First-principles data

Formula	Symmetry	System	Method	Remark	Result
wurtzite GaN	P63mc	Va_Ga–Al_Ga	HSE06	-	μ_spin(q = -1) 2 μ_B; μ_spin(q = -2) 1 μ_B; μ_spin(q = -3) 0 μ_B
monoclinic Ga2O3	-	Ti_Ga–S_O	HSE06	S_O–Ti_Ga(+5) may not be converged	μ_spin(q = +5) 0 μ_B
monoclinic ZrO2	P21/c	Sr_Zr–Ge_Zr	HSE06	-	μ_spin(q = -2) 0 μ_B; μ_spin(q = -4) 0 μ_B
monoclinic HfO2	P21/c	C on O's site next to N on O's site	HSE06	a level of C_O–N_O may be missing	μ_spin(q = +3) 0 μ_B; μ_spin(q = +2) 1 μ_B; μ_spin(q = +1) 0 μ_B; μ_spin(q = -3) 0 μ_B
HfZrO4	Pc	Y_Hf–Y_Hf, chemically ordered alloy	HSE06	the host may rearrange around Y_Hf–Y_Hf(+1)	μ_spin(q = +1) 1 μ_B
4H-SiC	P63mc	Be on Si's site next to interstitial F	HSE06	Be_Si–F_i can rearrange into a lower defect	μ_spin(q = 0) 1 μ_B; μ_spin(q = -1) 0 μ_B; μ_spin(q = -3) 0 μ_B
α-Al2O3	R-3c	Zn_Al–Mg_Al	HSE06	-	μ_spin(q = +1) 3 μ_B; μ_spin(q = 0) 2 μ_B; μ_spin(q = -1) 1 μ_B; μ_spin(q = -2) 0 μ_B
wurtzite AlN	-	Va_Al–Si_Al	HSE06	-	μ_spin(q = 0) 2 μ_B; μ_spin(q = -1) 1 μ_B; μ_spin(q = -2) 0 μ_B
diamond cubic Si	Fd-3m	Al on Si's site next to P on Si's site	HSE06	-	μ_spin(q = 0) 0 μ_B
cubic In2O3	-	Mo_In–Mg_In	HSE06	-	μ_spin(q = +2) 0 μ_B; μ_spin(q = +1) 1 μ_B